Simulation summary

compound, symmetry, method, result
MoO3, Pc, r²SCAN+rVV10, pressure derivative of the band gap 24.3 meV/GPa; calculated change in band gap per unit volumetric strain -0.97 eV; calculated derivative of the smallest direct gap with respect to ln V -1.78 eV; bulk modulus −V(∂P/∂V) 40.0 GPa
Hf3Pt2Sc, Pmc2_1, DFT (r2SCAN), scandium 3d density of states at the Fermi energy per eV per scandium atom 0.55; hafnium 5d density of states at the Fermi energy per eV per hafnium atom 0.52; platinum 5d density of states at the Fermi energy per eV per platinum atom 0.13
Ti4TaN4, I4/m, DFT (r2SCAN), imaginary dielectric function ε_2 (interband only) at 3 eV 8.9; imaginary dielectric function ε_2 (interband only) at 5 eV 6.4
As2BaO6Rb2, C2/m, DFT (r2SCAN), conduction-band effective mass 1.00 m_0